Simulation summary

TaSn3S4Se4 (Pm) was studied in r2SCAN+D3(BJ), where its calculated band gap equals 0.00 eV.
wolframite-type iron(II) molybdate was studied in DFT-LDA, where its calculated band gap equals 0.00 eV.